{"compound": "ScHf3C2O2", "space_group": "P3m1", "method": "GGA-PBEsol", "mean density of states in a window of roughly ±0.2 eV centred on EF [states/eV per atom]": 0.279}
{"compound": "Co2CuAl", "space_group": "P4/mmm", "method": "r²SCAN", "remark": "doubtful: it relaxed to a cell whose proportions differ from the given one's by over 8%", "mean density of states in a window of roughly ±0.2 eV centred on EF [states/eV per atom]": 0.618, "average electron speed at the Fermi level [10⁵ m/s]": 3.866, "spin polarization ratio near the Fermi energy [%]": -55.68, "elastic stiffness coefficient c11 [GPa]": 196.1, "elastic stiffness coefficient c12 [GPa]": 227.3, "elastic stiffness coefficient c13 [GPa]": 105.6}
{"compound": "NbVSi3C5", "space_group": "P3m1", "method": "GGA-PBEsol", "mean density of states in a window of roughly ±0.2 eV centred on EF [states/eV per atom]": 0.351}
{"compound": "Ni5CuAl4", "space_group": "P4/mmm", "method": "revTPSS", "mean density of states in a window of roughly ±0.2 eV centred on EF [states/eV per atom]": 0.459}
{"compound": "VNi3Se4", "space_group": "P-42m", "system": "under biaxial strain of +1% in the (001) plane", "method": "HSE", "mean density of states in a window of roughly ±0.2 eV centred on EF [states/eV per atom]": 0.738, "energy difference ΔE with respect to the unstrained lattice [meV atom⁻¹]": 0.994, "mean in-plane stress (negative in compression) [GPa]": 0.619}
{"compound": "Y2Co3RuGe4", "space_group": "P-4m2", "method": "r²SCAN", "remark": "doubtful", "mean density of states in a window of roughly ±0.2 eV centred on EF [states/eV per atom]": 0.464}
{"compound": "V5MnOs4", "space_group": "P4/mmm", "system": "on the lattice of V5MnFe4", "method": "r²SCAN", "mean density of states in a window of roughly ±0.2 eV centred on EF [states/eV per atom]": 1.075}
{"compound": "Pb3SiSe", "space_group": "Imma", "method": "TM", "mean density of states in a window of roughly ±0.2 eV centred on EF [states/eV per atom]": 0.363}